DFT results

compound  space group  theory  net magnetic moment μ [μB per atom]
RbAlF4  P4/mmm  DFT (r2SCAN)  0.00